DFT results

| Formula | Space group | System | Theory | Result |
|---|---|---|---|---|
| Mn3Co4Si | I4/mmm | double counting: fixed, bands: r2scan, kelvin: 600 | r²SCAN+DMFT at 600 K with a fixed double counting, paramagnetic, with an assumed rate for phonons | electrical resistivity at 600 K from dynamical mean-field theory 171 μΩ cm; S (DMFT, 600 K) 10.8 uV/K |
| SmAgAs2 | Pnma | (401)-oriented surface | r2SCAN | workfunction 4.15 eV |
| RaP8 | P-1 | (011) surface | r2SCAN | specific surface energy 0.60 J m-2 |
| Co7Pd | P-6m2 | - | r2SCAN | enthalpy of formation 0.06 eV/atom |
| Ni7B3 | P63mc | - | r²SCAN, with independent particles | imaginary refractive index k of the film at 365 nm 2.25; film refractive index at 365 nm 2.20 |
| Fe8Co | I4/mmm | (110)-oriented surface | r2SCAN | specific surface energy 2.57 J m-2 |
| Ag2GeSeS2 | Cmc21 | - | HSE06 | calculated electronic band gap 1.46 eV |
| Ti4V3 | P21/m | (11-3)-oriented surface | r2SCAN | specific surface energy 2.06 J m-2 |